Compound	Space group	Method	Remark	ΔE for release of Mn(s) [eV per Mn atom]
Mn3RhAs4	P2/m	DFT-r2SCAN	the crystal is unstable	0.00